DFT results

Task: estimate the rev-vdW-DF2 result for the band of the symmetric Mo-Cl stretch of Cl bonded to Mo (one mode per cell) at the reacting site after the step O-MoCl4* + N2H4 → O-MoCl3(NHNH2)* + HCl (earlier: MoCl5 binds at O-H and loses Cl as HCl) on hydroxylated α-cristobalite SiO2(101) (single silanols, 4.9 OH/nm²) (slab model with a cell area of 1.6 nm²) (remark: such values missed their lab check in r2SCAN+rVV10; the product may have lower forms; less sure, as it couples to atoms that were held).
Answer: harmonic vibrational wavenumber ν̃ 374 cm-1

Task: estimate the PBEsol at r2SCAN's lattice result for S on O's site next to Sn on Hf's site in monoclinic HfO2 (P21/c) (charge +4, at a 3-fold site of O, C1 symmetry, local vibrational mode: the highest of 2, mainly a stretch of O-S) (remark: its lab check passed, but had no case like this).
Answer: ω_harm 957 cm-1